Computed values

When Rb₂ScInBr₆ (R3̄) is calculated with r2SCAN+rVV10, the number of electrons in occupied 4p states per Br atom is 5.5 and the bromine 4p band centre (filled states only, valence band top at zero) is -2.39 eV. We ran HSE on Ba2Cu2TeSF2 (P4mm) and found that its theoretical band gap is 2.31 eV. When CeAuAl (Pnma) is calculated with r²SCAN, the modulus of the Ce atomic spin moment with SO coupling is 0.97 μ_B and the total spin magnetization with SOC is 1.15 μB per formula unit. When Ti₂Pt₃Al (Cmmm) is calculated with r²SCAN, the Js is 0.21 T and the spin polarisation at the Fermi level is 24 %. When NaBaPt₂Pb₄ (Amm2) is calculated with r²SCAN, the CIE L* is 76, the color coordinate a* is -2, the CIELAB yellow-blue coordinate b* is 2 and the chroma (C*ab) is 2. When CuMgBr4 (C2/m) is calculated with r2SCAN+rVV10, the energy above hull (E_hull) is 40 meV per atom, the crystal binding energy relative to isolated atoms is 3.00 eV atom⁻¹ and the D_calc is 4.49 g cm⁻³. When ThGe₂ (Cmmm) is calculated with r²SCAN, the unscreened plasma frequency is 3.35 eV, the RMS Fermi velocity is 5.69 ×10⁵ m/s, the resistivity–mean free path product (ρλ) is 28.4 ×10⁻¹⁶ Ω m², the minimum plasma energy ħω_p is 1.91 eV, the largest intraband plasma frequency is 4.05 eV and the ρλ product along the best axis is 20.6 ×10⁻¹⁶ Ω m². When Hg₃SiSe₂F₆ (P3̄m1) is calculated with HSE, the theoretical band gap is 3.88 eV.